[DFT (PBE)] Ga3PAs2 [P3m1], Be substituting for Ga (next to 3 As and 1 P), 1 in 12: length of lattice vector a = 3.963 Å, lattice constant c = 9.759 Å, avg. dopant–NN distance (4 neighbors) = 2.263 Å, lattice volume change on a per-atom basis = -2.683 %
[PBE+D3(BJ)] 1T-TiSe2 [P-3m1]: length of lattice vector a = 3.482 Å, lattice constant c = 5.862 Å, theoretical density = 5.552 g cm⁻³, average nearest-neighbour interatomic distance = 2.540 Å, average layer-to-layer distance = 5.862 Å; vs lab value: a = 3.54 Å (CdI2 type), density = 5.26 g/cm³ (hexagonal)